{"formula": "Pt11Al5", "sg": "P2/m, #10", "xc": "r2SCAN", "11 component of the elastic stiffness tensor in Voigt notation [GPa]": 379, "12 component of the elastic stiffness tensor in Voigt notation [GPa]": 185, "13 component of the elastic stiffness tensor in Voigt notation [GPa]": 140, "22 component of the elastic stiffness tensor in Voigt notation [GPa]": 341, "23 component of the elastic stiffness tensor in Voigt notation [GPa]": 182, "33 component of the elastic stiffness tensor in Voigt notation [GPa]": 358}
{"formula": "Ba2MoO5", "sg": "P1", "xc": "r2SCAN", "24 component of the elastic stiffness tensor in Voigt notation [GPa]": 0.0, "25 component of the elastic stiffness tensor in Voigt notation [GPa]": 0.5, "26 component of the elastic stiffness tensor in Voigt notation [GPa]": 0.2, "34 component of the elastic stiffness tensor in Voigt notation [GPa]": 0.1, "35 component of the elastic stiffness tensor in Voigt notation [GPa]": -0.2, "36 component of the elastic stiffness tensor in Voigt notation [GPa]": -2.7}
{"formula": "BiIrF8", "sg": "P21/m, #11", "xc": "r²SCAN+rVV10", "11 component of the elastic stiffness tensor in Voigt notation [GPa]": 53.1, "12 component of the elastic stiffness tensor in Voigt notation [GPa]": 18.4, "13 component of the elastic stiffness tensor in Voigt notation [GPa]": 34.4, "22 component of the elastic stiffness tensor in Voigt notation [GPa]": 48.9, "23 component of the elastic stiffness tensor in Voigt notation [GPa]": 24.5, "33 component of the elastic stiffness tensor in Voigt notation [GPa]": 71.4}
{"formula": "Rb2GeOSe2", "sg": "C2/m, #12", "xc": "r²SCAN+rVV10", "remark": "elastically unstable", "46 component of the elastic stiffness tensor in Voigt notation [GPa]": -4.9}
{"formula": "Y2AsS", "sg": "R-3m, #166", "xc": "r2SCAN", "11 component of the elastic stiffness tensor in Voigt notation [GPa]": 163, "12 component of the elastic stiffness tensor in Voigt notation [GPa]": 43.9, "13 component of the elastic stiffness tensor in Voigt notation [GPa]": 59.3, "33 component of the elastic stiffness tensor in Voigt notation [GPa]": 142, "44 component of the elastic stiffness tensor in Voigt notation [GPa]": 75.6, "14 component of the elastic stiffness tensor in Voigt notation [GPa]": 21.8}
{"formula": "Ca4RhO6", "sg": "R-3c", "xc": "r2SCAN", "11 component of the elastic stiffness tensor in Voigt notation [GPa]": 167, "12 component of the elastic stiffness tensor in Voigt notation [GPa]": 97.5, "13 component of the elastic stiffness tensor in Voigt notation [GPa]": 76.5, "33 component of the elastic stiffness tensor in Voigt notation [GPa]": 264, "44 component of the elastic stiffness tensor in Voigt notation [GPa]": 64.3, "14 component of the elastic stiffness tensor in Voigt notation [GPa]": 1.0}
{"formula": "LiNbF6", "sg": "R-3, #148", "xc": "r2SCAN", "11 component of the elastic stiffness tensor in Voigt notation [GPa]": 30.8, "12 component of the elastic stiffness tensor in Voigt notation [GPa]": -11.8, "13 component of the elastic stiffness tensor in Voigt notation [GPa]": 10.4, "33 component of the elastic stiffness tensor in Voigt notation [GPa]": 57.4, "44 component of the elastic stiffness tensor in Voigt notation [GPa]": 23.1, "14 component of the elastic stiffness tensor in Voigt notation [GPa]": -6.9}
{"formula": "Ba3BiAs4", "sg": "Immm, #71", "xc": "r²SCAN+rVV10", "44 component of the elastic stiffness tensor in Voigt notation [GPa]": 29.6, "55 component of the elastic stiffness tensor in Voigt notation [GPa]": 12.9, "66 component of the elastic stiffness tensor in Voigt notation [GPa]": 21.5}
{"formula": "orthorhombic GeS2", "sg": "Fdd2, #43", "xc": "r²SCAN+rVV10", "11 component of the elastic stiffness tensor in Voigt notation [GPa]": 55.8, "12 component of the elastic stiffness tensor in Voigt notation [GPa]": 12.4, "13 component of the elastic stiffness tensor in Voigt notation [GPa]": 19.5, "22 component of the elastic stiffness tensor in Voigt notation [GPa]": 72.3, "23 component of the elastic stiffness tensor in Voigt notation [GPa]": 7.4, "33 component of the elastic stiffness tensor in Voigt notation [GPa]": 23.3}
{"formula": "Y2Ni3AgSi4", "sg": "P-4m2, #115", "xc": "r2SCAN", "11 component of the elastic stiffness tensor in Voigt notation [GPa]": 241, "12 component of the elastic stiffness tensor in Voigt notation [GPa]": 64.6, "13 component of the elastic stiffness tensor in Voigt notation [GPa]": 106, "33 component of the elastic stiffness tensor in Voigt notation [GPa]": 224, "44 component of the elastic stiffness tensor in Voigt notation [GPa]": 84.7, "66 component of the elastic stiffness tensor in Voigt notation [GPa]": 57.5}
{"formula": "CaLaNiO4", "sg": "I4mm", "xc": "r²SCAN+U", "11 component of the elastic stiffness tensor in Voigt notation [GPa]": 277, "12 component of the elastic stiffness tensor in Voigt notation [GPa]": 63.0, "13 component of the elastic stiffness tensor in Voigt notation [GPa]": 115, "33 component of the elastic stiffness tensor in Voigt notation [GPa]": 260, "44 component of the elastic stiffness tensor in Voigt notation [GPa]": 82.3, "66 component of the elastic stiffness tensor in Voigt notation [GPa]": 68.1}
{"formula": "Aurivillius-phase CaBi4Ti4O15", "sg": "Cmc21, #36", "xc": "r2SCAN", "44 component of the elastic stiffness tensor in Voigt notation [GPa]": 43.8, "55 component of the elastic stiffness tensor in Voigt notation [GPa]": 65.4, "66 component of the elastic stiffness tensor in Voigt notation [GPa]": 75.0}
{"formula": "Ba2CrN3", "sg": "P-1, #2", "xc": "r2SCAN", "11 component of the elastic stiffness tensor in Voigt notation [GPa]": 116, "12 component of the elastic stiffness tensor in Voigt notation [GPa]": 48.7, "13 component of the elastic stiffness tensor in Voigt notation [GPa]": 53.4, "22 component of the elastic stiffness tensor in Voigt notation [GPa]": 149, "23 component of the elastic stiffness tensor in Voigt notation [GPa]": 58.5, "33 component of the elastic stiffness tensor in Voigt notation [GPa]": 157}
{"formula": "ZnP3", "sg": "Pmmn, #59", "xc": "r2SCAN", "11 component of the elastic stiffness tensor in Voigt notation [GPa]": 228, "12 component of the elastic stiffness tensor in Voigt notation [GPa]": 16.2, "13 component of the elastic stiffness tensor in Voigt notation [GPa]": 46.4, "22 component of the elastic stiffness tensor in Voigt notation [GPa]": 178, "23 component of the elastic stiffness tensor in Voigt notation [GPa]": 48.3, "33 component of the elastic stiffness tensor in Voigt notation [GPa]": 104}
{"formula": "Mg2ZnNiO4", "sg": "P2/m", "xc": "r²SCAN+U", "46 component of the elastic stiffness tensor in Voigt notation [GPa]": -17.1}
{"formula": "YRh3Si7", "sg": "R-3c", "xc": "r2SCAN", "11 component of the elastic stiffness tensor in Voigt notation [GPa]": 311, "12 component of the elastic stiffness tensor in Voigt notation [GPa]": 95.6, "13 component of the elastic stiffness tensor in Voigt notation [GPa]": 95.7, "33 component of the elastic stiffness tensor in Voigt notation [GPa]": 305, "44 component of the elastic stiffness tensor in Voigt notation [GPa]": 117, "14 component of the elastic stiffness tensor in Voigt notation [GPa]": -6.1}